formula & space group & method & net magnetic moment [μB per atom] \\
\hline
SrRh2Zn2 & I4/mmm & r²SCAN & 0.00 \\